{"compound": "Y₆C₂NTe₃", "space_group": "C2/m", "system": "(010)-oriented surface, film 16.9 angstroms in thickness", "method": "LDA", "remark": "doubtful: it includes the strain energy of another functional's geometry", "surface energy [J/m2]": 1.44}
{"compound": "MnPd₃Al₄", "space_group": "P4/mmm", "system": "(110)-oriented surface, film 4.2 angstroms in thickness", "method": "r2SCAN", "surface energy [J/m2]": 1.35}
{"compound": "Li2O", "space_group": "Fm-3m", "system": "(311) surface, 18.0 Å film", "method": "PBEsol", "surface energy [J/m2]": 1.55}
{"compound": "Ca₂Zr₃O₈", "space_group": "C2/m", "system": "(100)-oriented surface, film 10.5 angstroms in thickness", "method": "PBEsol", "surface energy [J/m2]": 0.75}
{"compound": "Nb₈Ir", "space_group": "I4/mmm", "system": "(100)-oriented surface, film 4.8 angstroms in thickness", "method": "r2SCAN", "surface energy [J/m2]": 2.80}
{"compound": "CrRh₂Te₄", "space_group": "C2/m", "system": "(110)-oriented surface, film 11.3 angstroms in thickness", "method": "SevenNet-0 (machine-learned potential)", "surface energy [J/m2]": 0.47}
{"compound": "RaWF6", "space_group": "R-3m", "system": "(11-20) surface, 11.4 Å film", "method": "r2SCAN", "surface energy [J/m2]": 0.30}
{"compound": "Cs2LiSb", "space_group": "Cmcm", "system": "(010) surface, 17.5 Å film", "method": "HSE06", "surface energy [J/m2]": 0.36}
{"compound": "NbW₄Mo", "space_group": "C2/m", "system": "(100)-oriented surface, film 11.7 angstroms in thickness", "method": "r2SCAN+SOC", "surface energy [J/m2]": 3.69}
{"compound": "CaGa₃Al", "space_group": "I4mm", "system": "(100)-oriented surface, film 13.0 angstroms in thickness", "method": "LDA+SOC", "remark": "doubtful: it includes the strain energy of another functional's geometry", "surface energy [J/m2]": 0.87}
{"compound": "AgCu6", "space_group": "Immm", "system": "(110) surface, 4.2 Å film", "method": "r2SCAN+SOC", "remark": "doubtful: it includes the strain energy of another functional's geometry", "surface energy [J/m2]": 1.40}
{"compound": "ThNCl (thorium nitride chloride)", "space_group": "P4/nmm", "system": "(101)-oriented surface, film 10.5 angstroms in thickness", "method": "r2SCAN+D3(BJ)-ATM", "remark": "doubtful: the cell's symmetry or starting geometry may have kept it from a lower structure", "surface energy [J/m2]": 1.27}
{"compound": "TaCoCuAl", "space_group": "F-43m", "system": "(110)-oriented surface, film 10.5 angstroms in thickness", "method": "r2SCAN", "surface energy [J/m2]": 2.30}
{"compound": "Cs₂TcF₆", "space_group": "P-3m1", "system": "(11-20)-oriented surface, film 6.2 angstroms in thickness", "method": "r2SCAN", "surface energy [J/m2]": 0.31}
{"compound": "Fe₃Co₂", "space_group": "P4/mmm", "system": "(101)-oriented surface, film 11.0 angstroms in thickness", "method": "HSE06", "remark": "doubtful: it includes the strain energy of another functional's geometry", "surface energy [J/m2]": 2.71}
{"compound": "Ca₄PBr₅", "space_group": "C2/m", "system": "(010)-oriented surface, film 8.3 angstroms in thickness", "method": "r2SCAN+SOC", "remark": "doubtful: it includes the strain energy of another functional's geometry", "surface energy [J/m2]": 0.54}